Computed values

With DFT-r2SCAN, we obtain for Sb at the coincidence-site-lattice (CSL) interface of Cu(111) and trigonal Ta2N(0001) with Ta termination (solute replacing the most compressed Cu atom, one per 0.72 nm², 13:9 surface-cell coincidence, 13.9° rotation, strain on Ta2N -1.2% and -1.2%) (remark: not checked against measurements; an idealized interface, with no sites tried inside the Ta2N) a segregation energy from a substitutional site in bulk Cu (negative if bound) of 0.50 eV.